According to r2SCAN+rVV10, one Al atom adsorbed on O-covered TiN(111) (1 ML O at the positions of the next N plane) (remark: an idealized termination) has a minimum adatom–O distance in the ground-state adsorption geometry of 1.86 angstrom, a height above the topmost atom of the clean surface at the most stable adsorption site of 1.17 angstrom, a Bader charge in the ground-state adsorption site of 1.81 e and an adatom local spin magnetic moment, magnitude, by Hirshfeld analysis at the energetically most favorable site of 0.73 Bohr magnetons. At the r2SCAN+rVV10 level, Mg_1 on clean MgO(100) shows a nearest-neighbour distance to O at the saddle point for the most facile hop of 3.36 angstrom, a height above the topmost atom of the clean surface at the saddle point of the lowest-barrier hop of 3.03 angstrom, a Bader charge at the saddle point of the lowest-barrier hop of 0.06 e and an adatom spin moment magnitude (Hirshfeld) at the lowest-barrier hopping saddle point of 0.00 Bohr magnetons.